{"formula": "amorphous hydrogenated silicon nitride (SiN:H) with 20 atomic percent hydrogen (simulation cell Si44N62H26)", "case": "reaction Si-H + NH3 → Si-NH2 + H2 of one molecule with one Si-H bond, at one bond of length 1.48 Å chosen for a low saddle-point energy, nearest-neighbour distances of the attacked Si 1.48 Å (H) and 1.72, 1.73, 1.75 Å (N), leaving H coordinated to 1 Si", "xc": "r2SCAN on r2SCAN+rVV10 geometries", "remark": "barely checked against measurements; the glass is a bond-switching model; probably about 0.2 eV too low, to judge by coupled cluster on molecules; the highest of 2 saddles", "ΔE‡ (relative to the separated gas molecule and glass) [eV]": 1.22, "activation energy relative to the molecule's lowest-energy state next to the bond [eV]": 0.65}
{"formula": "α-cristobalite SiO2(101) terminated by 4.9 non-geminal single silanol groups per nm²", "case": "reaction O-SiH(NMe2)2* + OH → O-Si(NMe2)2(OH)* + H (ligand's substitution by a radical; following O-H* + SiH(NMe2)3 → O-SiH(NMe2)2* + HNMe2; the grafted Si is bonded to one O of the surface), 1.63 nm² slab cell", "xc": "r2SCAN+rVV10", "remark": "not checked against measurements; a higher saddle may lie on the way; depends on whether the radical takes a hydrogen bond", "energy of the transition state above the separated reactants [eV]": -1.76, "reverse activation energy from the adsorbed products [eV]": 0.04, "energetic span of the reaction path, desorption included (largest rise from any state to a later one) [eV]": 0.19}
{"formula": "a-HfO2 (6.7 OH/nm²)", "case": "reaction [C5H7O2]* + Ru(tmm)(CO)3 → [C5H7O2]Ru(tmm)(CO)2* + CO (Ru(tmm)(CO)3 = tricarbonyl(trimethylenemethane)ruthenium) at a full inhibitor layer of acetylacetone (enol) (bound by Hacac + OH* → C5H7O2* + H2O; 3.3 per nm²), lateral cell area: 1.19 nm²", "xc": "rev-vdW-DF2//r2SCAN+rVV10", "remark": "not checked against measurements; one patch of a glass that a learned potential made", "saddle-point energy relative to the isolated reactants [eV]": 1.87, "Ea from the adsorbed state [eV]": 2.34, "ΔE, separated reactants → adsorbed products [eV]": 1.46, "ΔE_rxn (separated reactants → separated products) [eV]": 1.46}
{"formula": "clean TiN(100) surface", "case": "reaction Ru(C6H6)(chd) → Ru(chd)* + C6H6* (Ru(C6H6)(chd) = (benzene)(1,3-cyclohexadiene)ruthenium) at a full inhibitor layer of acetic acid (bound by AcOH → C2H3O2* + ½ H2; 5.6 per nm²), less one molecule per cell,, lateral cell area: 1.78 nm²", "xc": "optB88-vdW//r2SCAN+rVV10", "remark": "not checked against measurements; from a constrained structure, not a true saddle", "saddle-point energy relative to the isolated reactants [eV]": -0.49, "shift of the transition-state energy by the inhibitor, inhibited less uninhibited surface, each at its best site [eV]": 0.50}
{"formula": "bare Mo(110) surface", "case": "reaction Mo(cht)(CO)3 → Mo(cht)(CO)2* + CO* (Mo(cht)(CO)3 = tricarbonyl(cycloheptatriene)molybdenum) at a full inhibitor layer of 3-hexyne (bound by hexyne → C6H9* + ½ H2; 3.3 per nm²), less one molecule per cell,, lateral cell area: 1.54 nm²", "xc": "r2SCAN+rVV10", "remark": "not checked against measurements; a spectator ligand has slipped on or left its metal; from a constrained structure, not a true saddle", "saddle-point energy relative to the isolated reactants [eV]": -2.48, "shift of the transition-state energy by the inhibitor, inhibited less uninhibited surface, each at its best site [eV]": 3.12}
{"formula": "a-Al2O3 (7.2 OH/nm²)", "case": "reaction MoCl5 → MoCl4* + Cl* at a full inhibitor layer of hexanethiol (bound by HexSH + OH* → C6H13S* + H2O; 4.5 per nm²), less one molecule per cell,, lateral cell area: 1.11 nm²", "xc": "r2SCAN+rVV10", "remark": "not checked against measurements; one patch of a glass that a learned potential made; the slab has a lower form; the top may be a constrained point on the way into the layer", "saddle-point energy relative to the isolated reactants [eV]": 0.05, "Ea from the adsorbed state [eV]": 0.94, "shift of the transition-state energy by the inhibitor, inhibited less uninhibited surface, each at its best site [eV]": 1.81}
{"formula": "amorphous organosilicate dielectric (SiCOH) averaging 0.67 methyl groups per silicon atom (simulated as Si27C18O45H54)", "case": "reaction Si-O + H2S → Si-SH + H-O of one molecule with one Si-O bond, average of 3 typical bonds", "xc": "PBE0-D3(BJ) on r2SCAN+rVV10 geometries", "remark": "barely checked against measurements; the glass is a bond-switching model; probably about 0.2 eV too low, to judge by coupled cluster on molecules", "ΔE‡ (relative to the separated gas molecule and glass) [eV]": 1.89, "activation energy relative to the molecule's lowest-energy state next to the bond [eV]": 2.16}
{"formula": "bare W(110) surface", "case": "reaction [C7H7N]H* + HfCl4 → [C7H7N]HfCl3* + HCl at a full inhibitor layer of p-toluidine (bound by toluidine → C7H8N* + ½ H2; 2.0 per nm²), lateral cell area: 1.48 nm²", "xc": "r2SCAN+rVV10", "remark": "not checked against measurements", "saddle-point energy relative to the isolated reactants [eV]": 0.47, "Ea from the adsorbed state [eV]": 1.87, "ΔE, separated reactants → adsorbed products [eV]": 0.38, "ΔE_rxn (separated reactants → separated products) [eV]": 0.70}